When a Zn atom (neighbours O at 1.99, 2.02, 2.07, 2.10 and 2.21 Å; nearest metal Ga at 2.88 Å; 4.77 Å from the defect) at an O vacancy (charge +1; the missing O was bonded to 1 In, 1 Ga and 1 Zn; nearest metals Ga at 1.9 Å, Zn at 2.0 Å, In at 2.9 Å, Ga at 3.1 Å and Ga at 3.2 Å) in amorphous oxide with a metal composition of In:Ga:Zn = 1:2:1 is calculated with HSE06 on r2SCAN geometries (remark: a learned potential made the glass; this form is never the stable one in HSE06), the net s spin on the atom (in its PAW sphere) is 0.001 electrons, the net p spin on the atom (in its PAW sphere) is 0.002 electrons and the net d spin on the atom (in its PAW sphere) is 0.001 electrons.

We ran transition-state theory on optB88-vdW//r2SCAN+rVV10 on the reaction N-H* + Hf(NMe2)4 → N-Hf(NMe2)3* + HNMe2 (Hf(NMe2)4 = tetrakis(dimethylamido)hafnium) at a full inhibitor layer of CF3COOH (bound by CF3COOH + NH2* → C2O2F3* + NH3; 3.4 per nm²), less one molecule per cell, on amorphous Si3N4 with surface densities of 4.3 NH2 and 4.3 NH per nm² (1.16 nm² slab cell, gas phase at 10 Pa) (remark: not checked against measurements; its edge-sharing tetrahedra may be unusually reactive; one patch of a glass that a learned potential made; the slab has a lower form; with estimated vibrations) and found that its Arrhenius activation energy of the reaction from the adsorbed state (250 °C) is 0.71 eV, its log10 of the rate constant of the reaction from the adsorbed state in s⁻¹ (250 °C) is 2.5, its log10 of the reverse rate constant in s⁻¹ (250 °C) is 12.2 and its log10 of the reaction probability per collision (250 °C) is -7.5.

We ran DFT (r2SCAN) on W replacing Ti (W_Ti) in osbornite (TiN) (remark: not checked against measurements) and found that its relaxation volume is 1.1 Å³, its slope of the formation energy with tensile biaxial strain in the (001) plane is -31 meV/% and its slope of the formation energy with tensile strain under uniaxial stress along [100] is -13 meV/%.

When gaseous W(O)H2⁻ (doublet, anion of: dihydridooxotungsten) is calculated with ωB97X-D3(BJ) (remark: a ground state's spin is unsure), the zero-point energy is 0.380 eV.

We ran LAK on Al on Zr's site in a stack of orthorhombic Hf0.5Zr0.5O2 between W(001) electrodes with 6.0 more O per nm² (7-fold O-coordinated site in o-Hf0.5Zr0.5O2, 3.1 Å from the outer electrode plane at interface 1, 7.5×10¹³ cm⁻²) (remark: one site in one model) and found that its number of Bader electrons that the electrode gains from the defect is -0.38 and its Bader charge of the Al atom is 2.59 e.

When regular homopolar Si-Si bond near the SiO2/Si(001) interface (0.2 Å into the amorphous SiO2 from interface 2, total charge +1, reaction: Si-H-Si → Si-Si + H on a nearby anion) is calculated with hybrid DFT (HSE06) (remark: one path at one site in one model; not checked against measurements), the forward barrier is 1.61 eV.

We ran DD-PBE0 on the H2 interstitial in amorphous InGaZnO4 with a low mass density of 4.75 g cm⁻³ (remark: a learned potential made the glass; not checked against measurements) and found that its standard deviation over sites beside voids of the lowest single-hop barrier (charge 0, from H2 to one H on metal and a hydroxyl) is 0.07 eV.

When gaseous PF5 (name: phosphorus pentafluoride) is calculated with B2GP-PLYP-D3(BJ)//ωB97X-D3(BJ), the vertical ionization energy is 15.51 eV.